Within PBEsol, Cr3C (Pnma) is found to have a shear modulus μ of 158 GPa and an E of 405 GPa.
Within r2SCAN, CaCu2O4 (I4_1/a) is found to have a shear modulus μ of 60 GPa and an E of 156 GPa.
Within r2SCAN, LuFe10Si2 (C2/m) is found to have a shear modulus μ of 71 GPa and an E of 181 GPa.
Ba8SrCa7Mo8F56 (P1) was studied in r²SCAN+U, where its shear modulus μ equals 19 GPa and its E equals 51 GPa.
Na2PdBr6 (P2_1/c) was studied in r²SCAN+rVV10, where its shear modulus μ equals 9 GPa and its E equals 24 GPa.
Within r²SCAN+U+rVV10, Ni4ScSb3O12 (P1) is found to have a shear modulus μ of 79 GPa and an E of 200 GPa.
tetragonal MoB was studied in r2SCAN, where its shear modulus μ equals 217 GPa and its E equals 533 GPa. Measurements on it find a Young's modulus of 345 GPa (α, 298 K).
Within r²SCAN+rVV10, CaY2Te4 (C2/m) is found to have a shear modulus μ of 22 GPa and an E of 54 GPa.
Nb10C7 (C2/m) was studied in r2SCAN, where its shear modulus μ equals 138 GPa and its E equals 346 GPa.
YAgAl2 (R-3m) was studied in r2SCAN, where its shear modulus μ equals 53 GPa and its E equals 134 GPa.
Within PBEsol, ScAu2In (Fm-3m) is found to have a shear modulus μ of 28 GPa and an E of 79 GPa.
Sr3Ga2N4 (C2/c) was studied in r2SCAN, where its shear modulus μ equals 55 GPa and its E equals 139 GPa.